Calculations on a 4-layer stack of InSe in AbbA CaaC AbbA BccB stacking (sites lettered from the bottom, anions in capitals) with rev-vdW-DF2 (remark: not checked against measurements; sensitive to the choice of valence shells) yield a layer-layer binding energy per vdW interface of 15.86 meV Å⁻².
With PBE0-D3(BJ)//ωB97X-D3(BJ), we obtain for an intermediate of the gas-phase ligand exchange Ta(N(CH3)2)5 + BH3 → TaH(N(CH3)2)4 + BH2N(CH3)2 (singlet state, old and new bonds both present) (remark: not checked against measurements) a H(298 K) − ΣH(free reactants, 298 K) of -183.8 kJ/mol.
Calculations on Mn5 cluster on freestanding monolayer MoS2 with one in 16 top S atoms missing (no reaction with the surface) with rev-vdW-DF2 (remark: the same calculation in r2SCAN+rVV10 missed its lab check; rests on an intact structure that is metastable against reacting with the surface; the flat form isn't level) yield an E(heaped or upright) − E(flat-lying) of -1.03 eV.
With r2SCAN ΔSCF on r2SCAN+rVV10 geometries, we obtain for a surface Cu atom (bonded to 9 Cu, and to Br of the adsorbate; level with the adsorbate-free surface's top heavy atom; one of 9 alike) beside reacted SbBr3 (split into Sb (on Cu) and 3 × Br (on Cu)) on adsorbate-free Cu (111) facet (1.14 nm⁻² coverage) (remark: its lab check passed, but had no case like this; other products may be lower) a Cu 2p3/2 core-level binding energy relative to EF (calibrated against one experimental peak) of 932.63 eV, a Cu 2p3/2 binding energy shift relative to the substrate peak of -0.17 eV, an initial-state contribution to the Cu 2p3/2 core-level shift relative to the substrate peak of -0.33 eV and a final-state term of ΔEB(Cu 2p3/2) relative to the substrate peak of 0.16 eV.
With HSE06-D3(BJ)//r2SCAN+rVV10 with a CCSD(T) cluster correction, we obtain for the etch step (*N)2(*NH)SiF + HF(g) → (*N)(*NH)SiF2 + *NH (HF breaking the Si-N back bond (to *N)) on β-Si3N4(0001) surface with 6.0 OH groups and 6.0 NH groups per nm² (computational cell spanning 1.50 nm² in the surface plane) (remark: not checked against measurements; the surface is metastable, as it has a lower form) a binding energy of the reactant to the surface (negative if bound) of -0.51 eV.
Calculations on adsorbed CH3CH2OH on a molybdenum (110) surface already covered with 1.7 ethylbenzene molecules per square nanometer (1.75 nm² cell, PhEt: ethylbenzene) with rev-vdW-DF2 (remark: this method missed its lab check on clean surfaces; the search may have missed a lower arrangement of the layer) yield a binding energy to the surface (negative if bound) of -0.73 eV.
With optB86b-vdW, we obtain for a bilayer of PtSSe (Se-Pt-S from the bottom) on PtSSe (S-Pt-Se from the bottom) in AbC AcB stacking (stacking order: bottom → top, anions: uppercase) (remark: not checked against measurements; sensitive to the choice of valence shells) a vertical separation between the closest atomic planes of neighboring layers of 2.941 Å.
With harmonic transition-state theory on r2SCAN+rVV10//rev-vdW-DF2, we obtain for the reaction Ni(EtCp)2* → Ni(cyclo[C(CHCH3)CHCHCHCH])(EtCp)* + H* on Ni/Si-terminated NiSi(111) precovered with 5.2 Cl per nm² (1.54 nm² of surface per periodic cell) (remark: the same calculation in rev-vdW-DF2 missed its lab check on clean surfaces' barriers; the layer rearranges into a higher form than its reference, and a lower one may exist; the search may have missed a lower arrangement of the layer; any barrier to entering the layer is left out; may be too fast, as any rise to the separated fragments isn't counted) a common logarithm of the reaction probability per surface collision from the gas phase at 300 °C, layer blocking not included of -4.0.
With PBEsol on rescaled r2SCAN geometries, we obtain for I trapped at a vacancy of Al in NiAl [Pm-3m] (I next to 8 Ni and 6 Al, including the vacancy's formation, I taken from HI with release of H2, removed Al referred to the pure element) (remark: not checked against measurements) an E_sol (no ZPE) of 4.39 eV and a zero-point-corrected dissolution energy (zero-point term from r²SCAN) of 4.40 eV.
Calculations on neutral Si–O bond hydrolysis in Si(OH)2F–OSi(OH)3 (SiO2 cluster model) in water (4 additional explicit water molecules, pure water, associative pathway, not the lowest one found) with ωB97M-V/SMD//B3LYP-D4 (remark: this method missed its lab check) yield a largest free energy barrier at 25 °C measured from the reactants or any preceding minimum of 53.8 kJ/mol.
Calculations on the ligand transfer F* + AlCl(CH3)2 → CH3* + AlFCl(CH3), which hands CH3 to the added Zr atom (originally bonded to 6 F) on β-ZrF4(100) with one extra ZrF4 unit (simulation cell with a 1.54 nm² cross-section parallel to the surface) with RPBE//r2SCAN+rVV10 (remark: r2SCAN+rVV10 missed its lab check on barriers; a higher saddle may lie on the way; a lower path may exist; a surface atom is also pulled from its site) yield an Ea from the adsorbed state of 1.02 eV, a TS energy relative to separated reactants of 0.62 eV and an ETS − E_products(ads) of 1.05 eV.
With HSE06 on r2SCAN geometries, we obtain for an O atom (bonded to 3 Ga; 3.59 Å from the defect) (the lower in coupling of 2 such) at interstitial H (charge -1; as a hydroxyl; nearest metals Ga at 2.4 Å, Ga at 2.5 Å, Ga at 2.7 Å, Ga at 2.9 Å and Ga at 3.2 Å) in amorphous Ga2O3 (remark: such values missed their lab check; a learned potential made the glass; metals trap two of the electrons; includes a lasting rearrangement of the glass) a ¹⁷O NMR quadrupolar coupling parameter C_Q of -5.25 MHz.
With r2SCAN + transition-state theory, we obtain for a-In-Ga-Zn-O (In:Ga:Zn = 2:1:1) containing an H_i defect (N = 171 atoms, sample 3) (remark: a learned potential made the glass; the activation energy is too high, to judge by measurements) a diffusion activation energy of the defect (charge state +1, 100–400 °C) of 1.20 eV and a log10 of the diffusion pre-exponential factor D0 in cm²/s, charge state +1, 100 to 400 °C of -1.2.
Calculations on Ga-site-doped GaSb (F-43m) with 5.5×10²⁰ Cd atoms per cm³ (3.12% of that sublattice) (neutral dopant superlattice, r2SCAN+rVV10 cell parameters of the undoped host) with r2SCAN meta-GGA (remark: not checked against measurements) yield a computed energy gap change attributable purely to doping-induced lattice strain of -0.035 eV.
Calculations on non-defect Si-O bond near the interface of a-SiO2 covered by a-Al2O3 (0.4 Å into the amorphous Al2O3 from interface 1, total charge 0, reaction: Si-O + H2O → Si-OH + H-O) with RPBE + transition-state theory with a kT/h prefactor (remark: one path at one site in one model; not checked against measurements) yield an order of magnitude, log10(k/s⁻¹), of the forward rate with zero-point vibrational energy correction at 125 °C of -19.2, an order of magnitude, log10(k/s⁻¹), of the forward rate with zero-point vibrational energy correction at 400 °C of -5.9, a log10(k_rev/s⁻¹) with zero-point energy correction at 125 °C of -13.7 and a log10(k_rev/s⁻¹) with zero-point energy correction at 400 °C of -2.6.
With r2SCAN on HSE06 geometries, we obtain for O on N's site next to S on N's site in BN [F-43m] (charge +1, spin 1/2, about Cs symmetry, nucleus: B with 3 N at 1.53 to 1.54 Å and 1 S at 1.78 Å, 2.66 Å from the atom with the most spin) (remark: this charge is never the stable one; in a test radical the isotropic part was over 25% off the all-electron value) an isotropic component of the boron-11 hyperfine interaction of 27.0 MHz and a ¹¹B anisotropic hyperfine constant b (A∥ = a + 2b) of 2.56 MHz.
With ωB97X-D3(BJ), we obtain for the gas-phase ligand-exchange reaction MoO2Br2 + In(CH3)3 → MoO2(CH3)Br + In(CH3)2Br a bond length r(Mo–Br) (reactant 1, reacting bond) of 2.38 Å, a MBO of the reacting Mo–Br bond in reactant 1 of 1.03, a q(Mo) (Hirshfeld, reactant 1) of 0.83 e, a d(In–C) of the reacting bond in the second reactant of 2.15 Å, an In-C Mayer BO (reacting bond, reactant 2) of 1.03 and a q(In) (Hirshfeld, second reactant) of 0.60 e.
Calculations on a C atom (in C5H7O2; bonded to H and 2 C) of reacted acetylacetone (enol) (split into C5H7O2 (on La) and H (on O)) on unfunctionalized (0001) face of hexagonal La2O3 (0.83 nm⁻² coverage) with r2SCAN ΔSCF on r2SCAN+rVV10 geometries (remark: not checked against measurements; other products may be lower) yield an initial-state part of the C 1s shift (relative to C bonded to H and 2 C in gaseous Hacac) of 0.21 eV.
Calculations on Ir migration by the interstitial mechanism in Ta [P42/mnm] with RPBE on r2SCAN geometries (remark: the same calculation in r2SCAN missed its lab check) yield an energy of the highest transition state relative to the substitutional impurity of 4.27 eV.
Calculations on GB diffusion of S in the Σ5 (310)[001] symmetric tilt GB of fcc Ir with DFT (PBEsol) (remark: the same calculation in r2SCAN missed its lab check) yield a S interstitial(cy) migration barrier along [001] of 1.49 eV and a S interstitial(cy) migration barrier along [1-30] of 1.43 eV.
Calculations on carbon in an interstitial position (C_i) in monoclinic HfO2 [P21/c] with HSE06 hybrid DFT yield a shortest C–O bond length, q = -2 of 1.40 Å.
With harmonic transition-state theory on RPBE//rev-vdW-DF2, we obtain for the reaction Ru(acac)2(CO)2* → Ru(CH3C(O)CC(CH3)O)(acac)(CO)2* + H* on Al-terminated RuAl(100) precovered with 1.9 CH3CH(CH2)CH3 per nm² (1.61 nm² cell, acac: acetylacetonate) (remark: any barrier to entering the layer is left out; may be too fast, as any rise to the separated fragments isn't counted) a common logarithm of the reaction probability per surface collision from the gas phase at 300 °C, layer blocking not included of -7.8.
Calculations on Pb on Zn's site in zinc-blende ZnSe [F-43m] (charge 0, atom: Se with 3 Zn at 2.43 Å and 1 Pb at 2.85 Å, 2.9 Å from the defect) with r2SCAN meta-GGA yield a ground-state Bader charge of Se of -0.83 e and a Se Bader charge variation ΔQ with respect to the perfect lattice of -0.03 e.
With HSE06 hybrid DFT, we obtain for a hafnium–zirconium defect pair (HfAl–ZrAl) in AlN (charge +1, spin 1/2, about C1 symmetry, nucleus: N with 3 Al at 1.87 to 1.89 Å and 1 Zr at 2.10 Å, 2.1 Å from the atom with the most spin) a nitrogen-14 hyperfine interaction tensor eigenvalue closest to zero of 6.63 MHz, a ¹⁴N HFC principal value Aii (second largest in magnitude) of 6.76 MHz, a principal ¹⁴N hyperfine coupling constant of largest magnitude of 12.3 MHz and a core polarisation term of the ¹⁴N isotropic HFCC of -1.46 MHz.
Calculations on In-site-doped InSb (F-43m) with 4.5×10²⁰ Be atoms per cm³ (3.12% of that sublattice) (periodic doping, neutral charge state, lattice vectors held at pristine r2SCAN+rVV10 values, SOC off) with r2SCAN meta-GGA (remark: not checked against measurements) yield an E_VBM − EF (pristine host, rigid bands, equal hole concentration) of 0.200 eV and a rigid-band density of states at the Fermi level of the undoped host at the same hole concentration of 3.6e+21 per eV per cm³.
Calculations on Al on Mg's site next to N on O's site in MgO [Fm-3m] (in its lowest form at each charge) with HSE06 hybrid DFT (remark: the supercell may bias an open shell's anisotropy; not checked against measurements) yield a lowest (most negative or least positive) strain derivative of the formation energy among defect orientations, (001) biaxial tension, charge state +1, Fermi level at the valence band maximum of 4 meV/%, a maximum dE_f/dε over defect orientations for biaxial tensile strain in the (001) plane, q = +1, EF at the VBM of 13 meV/%, a minimum ∂E_form/∂ε over orientations, uniaxial tension along [110] with lateral relaxation, charge state +1, Fermi level at Ev of -30 meV/% and an upper limit over orientations of the formation energy vs. tensile strain slope, uniaxial stress along [110], charge +1, Fermi energy at the valence band edge of 34 meV/%.
With DD-r2SCAN, we obtain for a gallium–vacancy defect pair (GaAl–VO) in corundum (Al2O3) (N↑ − N↓ equivalent to 0 μB at q = 0 and 1 μB at q = -1) an acceptor ionization energy (0/-) of 8.27 eV and a (0/-) acceptor level below the conduction band of 1.88 eV.
With transition-state theory with Eckart tunneling on PBE0-D3(BJ)//ωB97X-D3(BJ), we obtain for the gas-phase protolysis InF3 + CH3SH → In(CH3S)F2 + HF (remark: the same calculation in ωB97M-V missed its lab check on rates; in ωB97M-V at 300 °C it's limited by collisions, so only an upper bound; overstated, as the saddle lies below the reactants) a log10 of the high-pressure-limit rate constant (cm³ molecule⁻¹ s⁻¹) at 100 °C of -9.4, a log10 of the high-pressure-limit rate constant (cm³ molecule⁻¹ s⁻¹) at 200 °C of -9.4, a log10 of the high-pressure-limit rate constant (cm³ molecule⁻¹ s⁻¹) at 300 °C of -9.4 and a log10 of the high-pressure-limit rate constant (cm³ molecule⁻¹ s⁻¹) at 400 °C of -9.3.
With r2SCAN+rVV10, we obtain for Zr(NEtMe)4 adsorbed on Ge(100)-(2×1), with one Cl on each dimer atom (coverage 0.39 per nm², intact) (remark: the gap nearly closes, so it's sensitive to the cell and method; at best metastable, as a reacted form is lower in r2SCAN+rVV10) a nearest nonbonded approach of adsorbate Zr to surface Cl of 3.70 Å and a largest adsorption-induced change in Zr-N bond length of 0.025 Å.
Calculations on an N atom (bonded to N, and to Ta of the surface) of intact adsorbed N2 on bare cubic TaN(100), distorted (coverage 0.65 per nm²) with r2SCAN ΔSCF on r2SCAN+rVV10 geometries (remark: its lab check passed, but had no case like this; the thin slab distorts; the surface is metastable, as it has a lower form; the slab is probably too thin, so it may be 0.4 eV off) yield a N 1s core-level binding energy relative to EF (calibrated against one experimental peak) of 397.98 eV, a N 1s binding energy shift relative to the substrate peak of -0.45 eV, an initial-state contribution to the N 1s core-level shift relative to the substrate peak of -0.15 eV and a final-state term of ΔEB(N 1s) relative to the substrate peak of -0.30 eV.
With HSE06 on r2SCAN geometries, we obtain for an O atom (bonded to 3 In and 1 Zn; 2.53 Å from the defect) at an O vacancy with one H 3.4 Å away (charge -1; as H on metal; the missing O was bonded to 3 In and 1 Ga; the metals nearest to the vacant site are Ga at 1.5 Å, Zn at 1.9 Å, Ga at 2.2 Å, Zn at 3.2 Å and Ga at 3.3 Å) in amorphous InGaZnO4 (a-InGaZnO4) (remark: such values missed their lab check; a learned potential made the glass; metals trap two of the electrons, and in HSE06 such forms are almost never as stable as charge +1) a ¹⁷O NMR quadrupolar coupling parameter C_Q of 3.21 MHz.
With r2SCAN+rVV10, we obtain for Pd 6-mer on clean Si(100) reconstructed p(2×2) with buckled dimers (lowest-energy structure found, unreacted with the surface) (remark: this method missed its lab check; an atom lies within the surface; a larger cell may hold a lower, longer shape; rests on an intact structure that is metastable against reacting with the surface; the flat form isn't level) a per-atom atomisation energy of the adsorbed cluster into gas-phase atoms, leaving the clean slab of 4.54 eV, a ΔE of fission into supported clusters of size 4 and 2 of 0.26 eV and a ΔE of fission into supported clusters of size 3 and 3 of 0.64 eV.